DFT results

Formula & Symmetry & System & Method & Remark & Result \\
\hline
SbI$_{3}$Cl$_{8}$ & P-1 & +0.5% uniaxial strain along [100] & PBE+D3(BJ) & doubtful & hole mass (harmonic mean over directions) 3.118 m_e \\
HfTa$_{2}$C$_{3}$ & C2/m & -1.5% uniaxial strain along [010] & PBE & - & lattice constant a 5.557 Å; lattice constant b 9.455 Å; lattice constant c 5.567 Å; density 13.86 g/cm³; mean distance to the nearest neighbour 2.241 Å; shortest distance from Hf to its first shell of neighbours 2.273 Å \\
K$_{2}$PtH$_{6}$ (potassium hexahydridoplatinate) & Fm-3m & - & AM05 & - & volume 15.1 Å³/atom \\
GaAlP2 & R3m & - & GFN1-xTB (tight binding) & - & elastic constant C44 30.33 GPa \\